Computed values

| Formula | Case | Method | Remark | Core-level Ru 3d5/2 binding energy (from the Fermi level, calibrated to one measured line) [eV] | Core-level Ru 3d5/2 binding-energy shift (relative to the substrate's own line) [eV] |
|---|---|---|---|---|---|
| Ru(0001), with a full layer of H in fcc hollows | surface Ru atom (bonded to 3 H and 9 Ru, and to P of the adsorbate; 0.3 Å above the adsorbate-free surface's top heavy atom) beside intact adsorbed PH3, coverage 0.99 per nm² | RPBE ΔSCF on r2SCAN+rVV10 geometries | its lab check passed, but had no case like this | 280.01 | 0.01 |